DFT results

Compound	Method	Shortest O-Ru distance (adsorbate O, surface Ru) [Å]	Shortest C-Ru distance (adsorbate C, surface Ru) [Å]	O–C bond length in the adsorbate [Å]	r_max(C–C), adsorbate-internal bonds [Å]
c-CH(O)CHCHCHCH/Ru(0001)	rev-vdW-DF2	1.97	2.15	1.41	1.53